Simulation summary

r²SCAN molecular dynamics run on H-passivated Ge(111) (one H per top-layer Ge), recoil ejection of H from the surface, outward normal impulse on an outermost hydrogen atom bound to 1 surface germanium atom, recoil energy 3.255 eV, one trajectory in a 1.25 nm² simulation cell at 0 K finished: kinetic energy of the H along the normal (at 2.29 fs) = 2.21 eV, kinetic energy of the H along the normal (at 5.38 fs) = 0.95 eV, kinetic energy of the H along the normal (at 10.11 fs) = 0.43 eV, kinetic energy of the H along the normal (at 15.75 fs) = 0.23 eV